BiSc2LaO6 [Pmm2, No. 25], neutral Sc monovacancy (V_Sc), 30 atoms/cell | DFT-PBEsol | net spin magnetic moment per cell: 1 μ_B | largest local magnetic moment (spin contribution): 0.510 μ_B
hexagonal InGaO3 [P63/mmc], Hg substituting for In, 1 in 8 | MVS | net spin magnetic moment per cell: 1 μ_B | largest local magnetic moment (spin contribution): 0.175 μ_B
CsHS [I4/m, No. 87], substitutional Sb on the S site (Sb_S), 1/8 substitution | LMBJ | net spin magnetic moment per cell: 1 μ_B | largest local magnetic moment (spin contribution): 0.333 μ_B
VMgO3 [Cmcm, No. 63], substitutional Zn on the vanadium site (Zn_V), doped with 25% zinc | BEEF-vdW | net spin magnetic moment per cell: 1 μ_B | largest local magnetic moment (spin contribution): 0.905 μ_B